Relaxed structures from a DFT study of these cases:
- tetrakis(dimethylamido)titanium adsorbed on a full inhibitor layer of acetylacetone (enol) (bound by Hacac + OH* → C5H7O2* + H2O; 2.0 per nm²) on amorphous TiO2 with 4.1 OH per nm²
- the reaction [C5H7O2]* + Ti(NMe2)4 → NMe2* + [C5H7O2]Ti(NMe2)3* (Ti(NMe2)4 = tetrakis(dimethylamido)titanium) at a full inhibitor layer of acetylacetone (enol) (bound by Hacac + OH* → C5H7O2* + H2O; 2.0 per nm²) on amorphous TiO2 with 4.1 OH per nm²
- the reaction O-H* + Ti(NMe2)4 → O-Ti(NMe2)3* + HNMe2 (Ti(NMe2)4 = tetrakis(dimethylamido)titanium) at a full inhibitor layer of acetylacetone (enol) (bound by Hacac + OH* → C5H7O2* + H2O; 2.0 per nm²) on amorphous TiO2 with 4.1 OH per nm²
- tetrakis(dimethylamido)titanium adsorbed on a full inhibitor layer of acetylacetone (enol) (bound by Hacac + OH* → C5H7O2* + H2O; 2.0 per nm²), less one molecule per cell, on amorphous TiO2 with 4.1 OH per nm²
- the reaction O-H* + Ti(NMe2)4 → O-Ti(NMe2)3* + HNMe2 (Ti(NMe2)4 = tetrakis(dimethylamido)titanium) at a full inhibitor layer of acetylacetone (enol) (bound by Hacac + OH* → C5H7O2* + H2O; 2.0 per nm²), less one molecule per cell, on amorphous TiO2 with 4.1 OH per nm²
- the reaction [C5H7O2]* + Ti(NMe2)4 → NMe2* + [C5H7O2]Ti(NMe2)3* (Ti(NMe2)4 = tetrakis(dimethylamido)titanium) at a full inhibitor layer of acetylacetone (enol) (bound by Hacac + OH* → C5H7O2* + H2O; 2.0 per nm²), less one molecule per cell, on amorphous TiO2 with 4.1 OH per nm²

They can include metastable forms and reference structures, such as a clean host or a free molecule. Learned potentials proposed many of the starting structures, and made any amorphous part.

A slab (C18H42N4O77Ti37), relaxed in r2SCAN+rVV10 with the first 47 atoms held:
178
Lattice="13 0 0 -6.5 11.2583 0 0 0 30" pbc="T T F"
O 7.145 3.862 6
O -3.152 5.491 6.403
O 4.19 3.112 6.476
O 3.922 0.177 6.751
Ti 8.773 4.061 6.781
O -2.293 8.465 6.923
O 9.6 2.466 7.042
Ti 5.65 3.967 7.07
Ti -2.344 6.75 7.475
Ti 3.905 1.723 7.724
O 5.365 5.664 7.66
Ti -2.189 10.043 7.885
O -0.652 6.258 7.987
Ti 9.406 1.253 8.396
O 8.118 4.448 8.43
O 4.618 8.38 8.356
O 4.009 11.092 8.418
O 5.609 2.754 8.466
O 7.615 0.843 8.588
O 2.293 1.978 8.579
O -0.467 9.516 8.633
O -3.709 9.711 8.83
Ti 5.281 6.845 9.042
O 4.681 0.531 9.054
O -3.212 6.684 9.059
O 7.301 7.459 9.077
O 1.489 4.777 9.332
O 6.505 10.214 9.357
Ti 4.756 9.804 9.48
Ti 6.247 1.338 9.596
Ti 8.244 5.801 9.605
Ti 0.101 5.889 9.558
Ti -5.105 9.102 9.731
O 9.809 2.031 9.945
O 3.756 6.204 9.909
Ti 1.299 1.832 10.098
Ti 0.307 9.35 10.187
O 2.165 9.78 10.227
O -0.526 1.768 10.281
O 6.402 5.481 10.282
O 0.693 7.411 10.531
Ti 2.87 4.807 10.566
O -1.097 5.112 10.661
O 4.293 3.589 10.766
O 5.373 8.192 10.752
O -0.17 11.157 10.923
O 1.778 0.325 10.963
O 6.782 2.57 11.039
O 8.899 5.025 11.149
Ti 10.988 1.427 11.191
O 1.81 3.08 11.347
O -1.409 8.995 11.259
O 4.399 10.724 11.282
Ti 5.811 4.258 11.439
O -4.377 8.779 11.419
Ti -2.461 4.961 11.831
Ti 2.66 10.148 11.953
O 8.758 0.731 12.121
O 10.71 3.071 12.134
O 1.955 5.527 12.091
Ti 1.512 7.301 12.301
Ti -2.84 8.591 12.342
O 4.712 5.593 12.377
Ti 5.088 7.508 12.378
O 3.126 8.119 12.375
O 0.927 9.348 12.407
O -2.487 6.766 12.531
Ti -0.755 10.397 12.627
Ti 2.133 0.078 12.74
Ti 7.434 1.853 12.652
O -2.71 10.619 12.764
O 6.818 7.008 13.016
O 11.921 1.208 13.069
Ti 1.867 3.397 13.218
O 6.425 3.854 13.258
O 6.256 0.739 13.455
O 5.449 8.961 13.517
O 2.142 1.643 13.606
O -5.601 10.326 13.637
O -2.272 4.745 13.808
Ti -1.475 3.038 13.87
O 0.234 3.691 13.947
O 0.482 6.848 13.87
O -1.182 9.055 13.89
Ti 5.432 10.821 13.868
H 0.259 5.908 13.979
O 3.483 10.52 13.958
O 8.442 2.554 14.098
O -3.854 8.188 14.065
Ti 7.239 8.334 14.128
O 3.193 4.102 14.216
Ti 4.779 5.008 14.222
Ti -3.036 6.452 14.405
O 4.577 6.67 14.764
H 7.113 0.345 14.9
Ti 7.475 4.083 14.995
O 8.436 5.593 14.997
O 1.372 8.918 15.17
Ti -0.346 8.184 15.277
O 10.849 2.362 15.414
O 7.854 0.313 15.537
O -1.775 6.933 15.521
Ti 2.709 10.004 15.546
O 12.215 0.028 15.591
O 5.855 4.433 15.643
H 11.95 0.967 15.707
Ti 9.071 1.818 15.752
O 6.69 8.006 15.849
O 3.925 8.864 16.292
H -4.901 10.585 16.41
O 8.172 3.11 16.52
Ti 5.05 7.486 16.541
H -4.028 9.037 16.492
O -0.85 9.621 16.523
H 2.669 3.464 16.612
O 9.736 0.276 16.84
O 0.343 7.258 17.013
C -4.237 9.963 17.028
H 10.672 0.189 17.06
H -3.282 10.494 17.134
H 5.854 0.807 17.2
H 1.638 4.785 17.167
O 3.726 6.13 17.159
H -2.723 5.567 17.275
C 2.473 4.145 17.448
H 8.598 5.101 17.57
C -0.259 10.008 17.595
C 3.711 4.959 17.668
H 5.717 10.359 17.717
H -1.944 7.652 17.876
C 9.46 5.588 18.006
O 6.338 6.168 17.953
C 5.924 0.137 18.056
C 0.658 7.791 18.111
H 2.227 3.541 18.321
N -4.818 9.69 18.331
C 4.774 4.444 18.4
N -3.845 6.942 18.403
C 0.55 9.177 18.363
N 5.416 8.434 18.51
C 5.188 9.877 18.538
H 4.115 10.083 18.468
H 4.95 0.129 18.555
C 6.001 5.09 18.568
H 1.139 0.433 18.719
C -2.599 7.614 18.748
Ti 7.534 7.938 18.74
H 6.672 0.507 18.756
H 4.644 3.485 18.883
H 9.798 4.988 18.87
H 1.983 6.346 18.946
H 7.573 3.734 18.979
H 3.433 8.022 19.096
H -2.774 8.624 19.114
C 1.068 6.868 19.22
C -4.79 10.86 19.166
H 0.285 6.117 19.338
H 0.923 9.56 19.304
H -3.759 11.223 19.302
C 6.97 4.466 19.524
H -2.068 7.056 19.537
C 4.454 7.855 19.456
H 5.534 10.327 19.478
H 4.601 6.787 19.599
H 7.638 5.213 19.942
H 1.218 7.392 20.161
H -5.203 10.66 20.154
H 6.44 3.947 20.321
H 4.525 8.338 20.437
N 7.621 7.846 20.662
H 9.18 6.443 20.814
H 6.181 9.349 21.014
C 8.582 7.095 21.445
C 6.847 8.682 21.556
H -3.737 7.767 21.99
H 8.073 6.478 22.201
H 6.234 8.079 22.243
H 7.508 9.304 22.177
